Calculated properties

crystal; symmetry; case; theory; remark; result
SnBi4Se7; P-3m1, No. 164; -; rVV10; without LO-TO splitting; top optical phonon 168 cm⁻¹
TaMoN; P4/nmm, No. 129; -; HSE06; -; density of states within about 0.2 eV of the Fermi level 0.216 states/eV per atom
defect chalcopyrite zinc thiogallate; I-4, No. 82; -; BEEF-vdW; -; volume 21.8 Å³ per atom
Li2SiS3; Cc, No. 9; -; r²SCAN+D3(BJ)-ATM; doubtful: it includes the strain energy of another functional's geometry; energy of formation -1.27 eV per atom
Mg3BN3; P63/mmc; +3% uniaxial strain along [1-100], other dimensions held; HSE06; -; calculated smallest direct gap 2.301 eV
HgIn2PbCl4; C2/m, No. 12; -; SOGGA; -; volume 27.6 Å³ per atom
Ta2HfW3; Cmmm, No. 65; -; r²SCAN+D3(BJ)-ATM; -; volume 17.1 Å³ per atom
MoCo2; Fd-3m, No. 227; -; r²SCAN+rVV10; -; calculated band gap 0.00 eV
Cd2Zn3O5; Cm, No. 8; under uniaxial strain of +2.4% in the [100] direction; r²SCAN; -; volume 13.4 Å³ per atom
Ga5AlN2As4; P3m1, No. 156; -; HSE06; -; calculated band gap 0.00 eV
CdZn4S4Te; R3m, No. 160; -; AM05; doubtful: it includes the strain energy of another functional's geometry; energy of formation -0.57 eV per atom
TiSi3C4; R3m, No. 160; P = 16 GPa; PBEsol; -; calculated smallest direct gap 1.565 eV